compound & case & functional & remark & result \\
\hline
H2 adsorbed on Mo(321) precovered with 7.2 Cl per nm² & 1.11 nm² cell & rev-vdW-DF2 & - & net QTAIM charge on the adsorbate -0.10 e; adsorption-induced work function change 0.06 eV; largest harmonic frequency of the adsorbed species 2815 cm^-1 \\
SiH3SiH2 adsorbate on Ir(111) with a preadsorbed Me-amd density of 2.5 nm⁻² & 1.61 nm² cell, Me-amd: N,N'-dimethylacetamidinate & rev-vdW-DF2 & a bond is so stretched that an adsorbate may be little more than its pieces & net QTAIM charge on the adsorbate 0.58 e; adsorption-induced work function change 0.19 eV; largest harmonic frequency of the adsorbed species 2163 cm^-1 \\
OH on Al/Cu-terminated θ-CuAl2(101) & - & rev-vdW-DF2 & - & net QTAIM charge on the adsorbate -0.81 e; ΔΦ (after minus before adsorption) at one adsorbate per 1.41 nm² -0.21 eV; largest harmonic frequency of the adsorbed species 3692 cm^-1 \\
H2O2 adsorbed on chlorinated monoclinic HfO2(-111), with 2.3 terminal Cl and 6.9 bridging Cl per nm² & coverage 0.76 per nm², intact & r²SCAN+rVV10 & - & net atoms-in-molecules (Bader) charge on the adsorbate -0.01 e; vacuum level shift upon adsorption -0.36 eV \\